Computed values

Q: What does PBE give for Ge2Sn3SiN8 [Pm, monoclinic] (remark: doubtful)?
A: The hole conductivity effective mass (directional harmonic mean) is 2.087 m_e.

Q: What does LDA give for LuYO3 [P3m1, trigonal]?
A: The hole conductivity effective mass (directional harmonic mean) is 0.879 m_e.

Task: estimate the revTPSS result for MgZn2O3 [R3, rhombohedral] (under an applied pressure of 5 GPa).
Answer: hole conductivity effective mass (directional harmonic mean) 0.694 m_e

Q: What does TASK give for defect chalcopyrite CdAl2S4 (under an applied pressure of 2 GPa) (remark: doubtful)?
A: The hole conductivity effective mass (directional harmonic mean) is 0.710 m_e.

Task: estimate the r2SCAN result for CdZnTe2 [Cm, monoclinic] (-1.5% isotropic strain within the (001) plane).
Answer: hole conductivity effective mass (directional harmonic mean) 0.270 m_e, E(ε) − E(0) 3.236 meV per atom and average of the two in-plane principal stresses (tension taken as positive) -1.018 GPa

Q: What does PBE give for ZnIn2HfO6 [R-3, rhombohedral] (remark: doubtful)?
A: The hole conductivity effective mass (directional harmonic mean) is 1.397 m_e.

Task: estimate the PBEsol result for Sc2GaAlO6 [P-6m2] (-1.2% biaxial strain in the (0001) plane).
Answer: hole conductivity effective mass (directional harmonic mean) 1.187 m_e, E(ε) − E(0) 3.586 meV per atom and average of the two in-plane principal stresses (tension taken as positive) -4.278 GPa

Q: What does PBE give for HfZr2O6 [I4/mmm, tetragonal] (under an applied pressure of 6 GPa) (remark: doubtful)?
A: The hole conductivity effective mass (directional harmonic mean) is 0.714 m_e.